DFT results

RuZrRhTmTe2 (R3m, No. 160)
functional: r2SCAN+rVV10
formation energy: -1.03 eV per atom

Ta2Ti2C3Cl2 (P-3m1, No. 164)
functional: LDA
formation energy: -1.21 eV per atom